{"formula": "Si(001)-(2×1)-Cl surface", "case": "reaction P(SiH3)3(g) + Cl* → P(SiH3)2* + SiH3Cl(g) (exchange with a surface group; the two bonds swap partners) at a surface Ge atom next to Ge, 2.36 nm² supercell", "xc": "r2SCAN+rVV10", "zero-point energy correction to the activation energy from the adsorbed state [eV]": 0.07, "zero-point vibrational contribution to the energy of the activated complex, relative to the separated reactants [eV]": 0.08, "ΔZPE_ads before reaction [eV]": 0.02, "difference in zero-point energy between the separated products and the separated reactants (products minus reactants) [eV]": 0.04}
{"formula": "amorphous phase of In-Ga-Zn-O with 1:4:1 cation stoichiometry", "case": "O atom (bonded to 1 In and 2 Ga; 3.31 Å from the defect) at interstitial H (charge -1; as a hydroxyl; nearest metals Ga at 2.4 Å, Ga at 2.5 Å, Ga at 2.9 Å, In at 3.1 Å and Ga at 3.3 Å)", "xc": "DFT-r2SCAN", "remark": "not checked against measurements; a learned potential made the glass; metals trap two of the electrons, and in HSE06 such forms are almost never as stable as charge +1; without the cell's charged background, about 0.2 eV higher per unit of positive charge; with the core hole its sign may differ", "initial-state ΔBE(O 1s) vs. the O mean in the defect-free film [eV]": -0.07, "change in the atom's initial-state O 1s binding energy on introducing the defect [eV]": 0.20}
{"formula": "Cl at the Σ9 (221)[1-10] symmetric tilt grain boundary in bcc Mo", "case": "most stable site, one solute atom per 0.89 nm²", "xc": "DFT-r2SCAN", "distance from the Cl solute to the nearest Mo atom [Å]": 2.41, "net Bader charge of the Cl solute [e]": -0.93, "V_Voronoi of the Cl solute [Å^3]": 14.6}
{"formula": "Ni(CH2CHCH2)2 + Zn(C2H5)2 → Ni(CH2CHCH2)(C2H5) + Zn(CH2CHCH2)(C2H5) (gas-phase ligand exchange)", "xc": "ωB97X-D3(BJ)", "r_Zn–C (new bond in product 2) [Å]": 1.96, "Mayer bond index for the Zn-C bond formed in the second product": 1.02, "Hirshfeld atomic charge of Zn in the second reaction product [e]": 0.49}
{"formula": "methylated a-SiO2 representing SiOCH, with surface densities of 2.8 nm⁻² for Si-CH3 and 1.4 nm⁻² for OH", "case": "reaction hexyne → C6H10(CH3)* (in which the surface's Si-C bond parts, with what it took from the surface in brackets; hexyne = 3-hexyne), 1.45 nm² surface unit cell, gas-phase pressure of 10 Pa", "xc": "transition-state theory on HSE06-D3(BJ)//r2SCAN+rVV10", "remark": "r2SCAN+rVV10 missed its lab check on sticking probabilities; one patch of a glass that a learned potential made; the slab may have a lower form; with estimated vibrations", "log10(k/s⁻¹) from the adsorbed state at 250 °C": -23.4}
{"formula": "InGaZnO4 (IGZO)", "sg": "P2/m, monoclinic", "case": "H–Zn defect pair (H(i)–Zn(Ga)), Ga and Zn ordered in rows, charge +1, spin 1/2, about C1 symmetry, nucleus: Ga with 5 O at 1.85 to 2.14 Å, 1.94 Å from the atom with the most spin", "xc": "DFT-HSE06", "e²qQ/h for ⁶⁹Ga [MHz]": 18.0, "asymmetry of the EFG tensor": 0.77, "N↑ − N↓ in the atom's Voronoi cell [electrons]": -0.010, "site-projected net spin of s character (PAW sphere) [electrons]": -0.004, "atomic p spin population ρp (PAW sphere) [electrons]": -0.009, "d contribution to the site's PAW-sphere spin magnetisation [electrons]": -0.001}
{"formula": "Si3H8* decomposition to SiH3SiH2SiH2* + H* on the Si termination of C49-TiSi2(021) in the a < c < b cell setting", "xc": "harmonic transition-state theory on RPBE//rev-vdW-DF2", "remark": "an adsorbate has partly split; the barrier may be too low, as DFT didn't follow the whole path; the reactant is unbound in this method, so this means little", "log10 of the forward rate constant in s⁻¹ at 200 °C": 11.3, "log10 of the forward rate constant in s⁻¹ at 300 °C": 11.6, "log10 of the forward rate constant in s⁻¹ at 400 °C": 11.9}
{"formula": "OH⁻ attack on Si(SiH3)(SnH3)(OH)–H (molecular model of SiGeSn) in water with rupture of the Si–H bond", "case": "with 3 extra explicit water molecules and 1 M etchant, via an associative route", "xc": "ωB97M-V/SMD//B3LYP-D4", "remark": "this method missed its lab check", "effective activation Gibbs energy at 25 °C (maximum rise above the lowest preceding minimum, reactants included) [kJ/mol]": 55.3, "per-bond log10 TST rate (rate in s⁻¹) for 1 M etchant at T = 25 °C": 3.1, "dilute-limit log k at 25 °C (k = second-order Eyring rate constant per bond in M⁻¹ s⁻¹)": 6.2}
{"formula": "gas-phase dissociative ionization e⁻ + CHCl=CHCl → CHClCH + Cl⁺ + 2 e⁻", "case": "parent molecule: (Z)-1,2-dichloroethylene", "xc": "B2GP-PLYP-D3(BJ)//ωB97X-D3(BJ)", "remark": "this method's mean absolute error is over its lab check's limit", "thermochemical reaction threshold ΔE(0 K) [eV]": 16.85}
{"formula": "β-Si3N4(0001) covered with NH2 (6.0 nm⁻²) and NH (6.0 nm⁻²)", "case": "band of the wag of NH2 bonded to two Si (one mode per cell) at the reacting site after the step N-H* + MoF6 → N-MoF5* + HF, 1.5 nm² surface cell", "xc": "rev-vdW-DF2", "remark": "not checked against measurements; the product may have lower forms", "infrared intensity per cell for polarization perpendicular to the surface [km/mol]": 8.9}
{"formula": "amorphous hydrogenated silicon carbonitride (a-SiCN:H) containing 39 at.% hydrogen (Si36N22C28H54 model)", "case": "reaction Si-N + H2O → Si-OH + H-N of one molecule with one Si-N bond, at one 1.75 Å bond picked for a low transition state, with the attacked Si bonded to 1 H and 3 N, and the leaving N to 3 Si at angles of 113° and 122° to the bond, before the molecule comes", "xc": "r2SCAN+rVV10", "remark": "the glass is a bond-switching model", "partial charge of the attacked silicon from Bader analysis [e]": 2.98, "Bader charge of the leaving nitrogen [e]": -2.31}
{"formula": "gas-phase dissociative ionization e⁻ + MoOCl(OtBu) → MoOCl + OtBu⁺ (rearranged) + 2 e⁻", "xc": "B2GP-PLYP-D3(BJ)//ωB97X-D3(BJ)", "remark": "not checked against measurements", "thermochemical reaction threshold ΔE(0 K) [eV]": 10.24}
{"formula": "GaAl7N8", "sg": "Cm, monoclinic", "case": "C at an interstitial site (C(i)), alloy with an ordered atomic arrangement", "xc": "DD-RSH-CAM", "remark": "a lower state may be missing; this method missed its lab check", "(0/−) thermodynamic transition level above the valence band edge [eV]": 4.13, "(0/−) thermodynamic transition level below the conduction band edge [eV]": 1.86, "(−/2−) thermodynamic transition level above the valence band edge [eV]": 5.09, "(−/2−) thermodynamic transition level below the conduction band edge [eV]": 0.90}
{"formula": "cassiterite (stannic oxide)", "case": "Mg at an interstitial site (Mg(i)), most stable configuration on the diffusion path", "xc": "DFT-r2SCAN", "remark": "not checked against measurements", "lowest eigenvalue of the elastic dipole tensor in charge state +2, with the Fermi level at the VBM (positive for lattice expansion) [eV]": 3.1, "intermediate principal double-force moment of the defect (elastic dipole, positive = expansive), charge +2, Fermi level at the top of the valence band [eV]": 7.9, "highest elastic dipole principal value for the defect with charge +2, Fermi level at the top of the valence band (expansion positive) [eV]": 15.7}
{"formula": "silicon (100) surface, 2×1 dimer reconstruction, with one hydrogen atom on each dimer atom", "case": "reaction Si-H* + SiH4 → Si-SiH3* + H2, 1.18 nm² surface unit cell, gas-phase pressure of 10 Pa", "xc": "transition-state theory on rev-vdW-DF2//r2SCAN+rVV10", "remark": "this method missed its lab check on sticking probabilities; with estimated vibrations", "log10(k/s⁻¹) from the adsorbed state at 250 °C": -11.1}
{"formula": "interstitial-type H defect near the boundary of non-crystalline Al2O3 on non-crystalline In3GaZn2O8", "case": "2.8 Å deep in the amorphous In3GaZn2O8 measured from interface #1, number of bonds: 1 to O for charge +1 e, 1 to In and 1 to Zn for charge -1 e", "xc": "DFT-HSE06", "remark": "one site in one model; its depth differs with its charge; this method missed its lab check", "effective correlation energy U_eff at charge state 0 [eV]": -3.75}
{"formula": "amorphous SiO2 with one OH group to six Si (modelled as Si36O75H6)", "case": "one HF molecule, at one cell's bottleneck, in a ring of 13 Si and 13 O atoms, centred 2.08 Å from the nearest atom of the undisturbed glass, closest contact H to O 1.59 Å", "xc": "rev-vdW-DF2 on r2SCAN+rVV10 geometries", "remark": "not checked against measurements; the glass is a bond-switching model", "Ea for permeation (highest transition state on the easiest route through the glass vs. the free gas) [eV]": 0.15, "activation energy for diffusion, from the most stable site to the top of the easiest path through the glass [eV]": 0.71}
{"formula": "amorphous phase of In-Ga-Zn-O with 1:1:2 cation stoichiometry", "case": "O atom (neighbours Zn at 1.95 Å (which has 4 O), Zn at 2.04 Å (4 O), In at 2.05 Å (5 O), In at 2.14 Å (6 O)), no defects, quench #1, broadening = 1 eV, energy calibrated to expt. ZnO peak", "xc": "LAK with a full core hole on r2SCAN geometries", "remark": "such values missed their lab check; a learned potential made the glass", "O K-edge onset energy (σ = 0.25 Mb) [eV]": 531.51, "O K-edge absorption centroid position in the 528–548 eV window [eV]": 538.83, "O K-edge XANES peak energy (peak 1 of 3) [eV]": 534.0, "E_peak (O K-edge XAS, 2nd of 3 peaks) [eV]": 541.2, "O K-edge absorption peak energy (3rd of 3 peaks) [eV]": 546.2}
{"formula": "the (10-19)[1-210] symmetric tilt grain boundary in hcp Ru", "xc": "DFT-r2SCAN", "shortest ruthenium-ruthenium distance [Å]": 2.44}
{"formula": "GaN (gallium(III) nitride)", "case": "N–B defect pair (N(i)–B(Ga)), charge +2, spin 1/2, about Cs symmetry, nucleus: Ga with 4 N at 1.93 to 1.95 Å, 4.98 Å from the atom with the most spin", "xc": "DD-PBE0 on HSE06 geometries", "e²qQ/h for ⁶⁹Ga [MHz]": -4.68, "N↑ − N↓ in the atom's Voronoi cell [electrons]": 0.001}
{"formula": "bare anatase TiO2(101)", "case": "O atom (in MoO2; bonded to Mo) of the adsorbed product of the step MoO2Cl* → MoO2* + Cl* (earlier: MoO2Cl2 dissociates at its bond to Cl), coverage 0.86 per nm²", "xc": "r2SCAN ΔSCF on r2SCAN+rVV10 geometries", "remark": "its lab check passed, but had no case like this; the product may have lower forms", "O 1s XPS binding energy referred to the vacuum level of the surface before adsorption and calibrated to a single measured peak [eV]": 536.04, "O 1s binding energy shift relative to the substrate peak [eV]": 0.46, "initial-state component of the O 1s binding energy shift with respect to the substrate line [eV]": 0.24, "O 1s XPS shift due to final-state effects, measured from the substrate's own peak [eV]": 0.22}
{"formula": "hydroxylated monoclinic ZrO2(-111), with 2.3 terminal OH, 2.3 bridging OH and 2.3 H2O per nm²", "xc": "HSE06 ΔSCF on r2SCAN+rVV10 geometries", "remark": "its lab check passed, but had no case like this", "bulk-like O 1s binding energy at about 5 Å depth (vacuum-level reference, calibrated using one measured line) [eV]": 534.50}
{"formula": "In-Zn-O in the amorphous phase (In:Zn at. ratio 1:3)", "case": "In atom (with a share of the trapped electrons; neighbours O at 2.11, 2.18, 2.21 and 2.28 Å; nearest metal In at 3.02 Å; 1.96 Å from the defect) at an O vacancy (charge 0; the missing O was bonded to 3 In and 1 Zn; nearest metals In at 2.0 Å, In at 2.0 Å, In at 2.7 Å, Zn at 2.7 Å and Zn at 2.9 Å)", "xc": "DFT-r2SCAN", "remark": "such values missed their lab check, which had only other elements; a learned potential made the glass; it may ionize in a larger cell", "¹¹⁵In NMR quadrupolar coupling parameter C_Q [MHz]": 216, "asymmetry ηQ of the quadrupole coupling tensor": 0.42}
{"formula": "dipolar dissociation (DD) channel e⁻ + SnCl4(NH3) → Cl⁻ + [SnCl3(NH3)]⁺ + e⁻ (gas phase)", "xc": "PBE0-D3(BJ)//ωB97X-D3(BJ)", "remark": "not checked against measurements", "thermochemical reaction threshold ΔE(0 K) [eV]": 6.85}
{"formula": "Si dangling bond backed by two C and one N near the nitrided SiO2/4H-SiC(11-20) interface", "case": "0.6 Å into the 4H-SiC from interface 1, total charge 0, reaction: Si-H + H2O → Si-OH + H2", "xc": "DFT-r2SCAN", "remark": "one path at one site in one model; not checked against measurements", "initial-state energy relative to the isolated neutral passivated site and gas-phase H2O [eV]": 0.33, "TS energy vs. isolated neutral passivated site + H2O(g) [eV]": 1.40, "ΔE of the final state (reference: passivated site alone at q = 0 and free H2O) [eV]": -0.10}
{"formula": "gas-phase dissociative electron attachment e⁻ + SnCl4(PMe3) → SnCl4⁻ + PMe3", "xc": "PBE0-D3(BJ)//ωB97X-D3(BJ)", "remark": "not checked against measurements", "thermochemical reaction threshold ΔE(0 K) [eV]": -1.48}
{"formula": "Pca2₁ ZrO2 with 3.12% Mg on cation sites, compensated by vacancies on 1.56% of O sites", "case": "(001) layer, +2% biaxial strain, one quasi-random Zr31MgO63 structure, lowest polarization-inversion path found with no constraint on the path, 32 formula units", "xc": "r2SCAN+rVV10", "remark": "not checked against measurements; the path passes a structure below both polar states; its saddle is one of uniform reversal", "polarization switching barrier [meV per formula unit]": 17.5}
{"formula": "Mg/Hf co-substituted wurtzite AlN with cation-site fractions of 16.7% Mg and 16.7% Hf", "case": "(0001) film, εxx = εyy = -1%, single SQS cell (Al32Mg8Hf8N48), single ferroelectric domain", "xc": "DFT-PBEsol", "remark": "the same calculation in r2SCAN+rVV10 missed its lab check", "substrate-clamped piezoelectric constant d33,f in the out-of-plane direction [pm/V]": 8.96}
{"formula": "Pd3Bi", "sg": "Pmma", "case": "r2SCAN structure, axes c < b < a", "xc": "r2SCAN with spin–orbit coupling + Boltzmann transport with a constant mean free path", "remark": "the same calculation in r2SCAN missed its lab check", "1/(e·abs(mean RH)) at 295 K [×10²² cm⁻³]": 3.35, "μ_Hall/ℓ (T = 295 K, MFP ℓ in nm) [cm²/Vs]": 0.915}
{"formula": "monoclinic HfO2", "sg": "P21/c", "case": "Mg on Hf's site next to a vacancy of O, charge +1, spin 1/2, on the O site with 3 Hf at a mean 2.08 Å, about C1 symmetry, nucleus: Hf with 7 O at 2.02 to 2.24 Å, 2.18 Å from the atom with the most spin", "xc": "DFT-HSE06", "remark": "this charge is never the stable one", "N↑ − N↓ in the atom's Voronoi cell [electrons]": -0.010, "atomic p spin population ρp (PAW sphere) [electrons]": -0.001, "d contribution to the site's PAW-sphere spin magnetisation [electrons]": -0.010}
{"formula": "wurtzite AlN containing 8.33 at.% gadolinium relative to total cations", "case": "cell and ions relaxed to zero stress, one Al44Gd4N48 SQS cell, single ferroelectric domain", "xc": "DFT-r2SCAN", "remark": "not checked against measurements", "elastic modulus C11 [GPa]": 353, "elastic modulus C12 [GPa]": 137, "elastic modulus C13 [GPa]": 112, "elastic modulus C33 [GPa]": 334, "elastic modulus C44 [GPa]": 107}
{"formula": "Ge (germanium)", "case": "Rh substitutional (Rh(Ge)), charge state -1", "xc": "r2SCAN + T-matrix", "remark": "not checked against measurements; rough, as its electronic state depends on the k-points", "phonon-scattering resonance frequency f_res [THz]": 1.0}